First-principles data

ClF6K2 (C2/m) | r2SCAN shifted to the HSE06 gap | n (λ = 589 nm, E at 29° to c) 1.70 | n (E ∥ b, λ = 589 nm) 1.71 | index of refraction at 28° to the a-axis for a wavelength of 589 nm 7.38
O6Sb2Sn (P-31m) | r2SCAN shifted to the HSE06 gap | refractive index at 589 nm (E ⊥ c) 2.19 | refractive index n_c at 589 nm 2.25